Compound & Symmetry & Theory & Remark & Bulk modulus K [GPa] & experimental value \\
\hline
Be4MnZn & F-43m & PET-OMat-S (machine-learned potential) & - & 133 & - \\
ordered Zr$_{0.75}$Hf$_{0.25}$O$_2$ & #166 & SevenNet-0 (machine-learned potential) & - & 229 & - \\
Ba$_3$CdV$_2$O$_9$ & #164 & SevenNet-0 (machine-learned potential) & - & 114 & - \\
Cr$_2$CoTl & #225 & SevenNet-l3i5 (machine-learned potential) & - & 152 & - \\
HfTi2V3N6 & C2/m & PET-OMAD-S (machine-learned potential) & - & 276 & - \\
cubic germanium monosulfide & #225 & PW91 & - & 65 & GeS (alpha-SnS type, Pnma): bulk modulus = 40.7 GPa \\
CsRbSnI$_6$ & #216 & DFT-PBEsol & - & 12 & - \\
W$_2$IrCu & #25 & PET-OMat-S (machine-learned potential) & - & 269 & - \\
ordered Cd$_{0.75}$Hg$_{0.25}$S$_{0.25}$Te$_{0.75}$ & #6 & RPBE & - & 39 & - \\
ordered Zr$_{0.5}$Ti$_{0.5}$Si$_{0.5}$Ge$_{0.5}$ & #47 & PET-OMat-S (machine-learned potential) & - & 113 & - \\
CoNiSn$_4$ & #166 & PET-OMat-S (machine-learned potential) & - & 84 & - \\
Fe$_2$CoNi & #38 & MACE-MPA-0 (machine-learned potential) & doubtful: it relaxed to a cell whose proportions differ from the given one's by over 8% & 150 & - \\
GeSn4C & Cm & PET-MAD-S 1.6 (machine-learned potential) & - & 59 & - \\
MgCd$_2$Se$_3$ & #186 & AM05 & - & 48 & - \\
ordered Sc$_{0.5}$Ga$_{0.5}$N & #123 & DFT-PBE & - & 190 & - \\
CaNiO$_2$ & #166 & MACE-MPA-0 (machine-learned potential) & - & 146 & - \\